Calculated properties

La2Ni4Sb2CN (space group C2/m) was studied in LDA (remark: doubtful: it includes the strain energy of another functional's geometry), where its ΔH_mix relative to LaNi2SbN (Cmcm) and LaNi2SbC (Cmcm) equals 3.841 meV/atom.